At the transition-state theory on ωB97M-V//r2SCAN+rVV10 level, the reaction O-H* + HfCpCl3 → O-HfCl3* + CpH (HfCpCl3 = trichloro(cyclopentadienyl)hafnium) at a full inhibitor layer of butanethiol (bound by BuSH + OH* → C4H9S* + H2O; 3.3 per nm²) on amorphous HfO₂ with 6.7 OH/nm² (10 Pa gas pressure, 1.19 nm² cell) (remark: not checked against measurements; an unconfirmed saddle; one patch of a glass that a learned potential made; with estimated vibrations) shows a log10 of the rate constant of the reaction from the adsorbed state in s⁻¹ (250 °C) of -11.5. At the transition-state theory on rev-vdW-DF2//r2SCAN+rVV10 level, the reaction O-H* + RuCp2 → O-Ru(C5H5)* + CpH (RuCp2 = bis(cyclopentadienyl)ruthenium) on amorphous InGaZnO₄ with 6.9 OH/nm² (10 Pa gas pressure, 1.16 nm² cell) (remark: this method missed its lab check on sticking probabilities; one patch of a glass that a learned potential made; the slab has a lower form; with estimated vibrations) shows a log10 of the rate constant of the reaction from the adsorbed state in s⁻¹ (250 °C) of -5.2.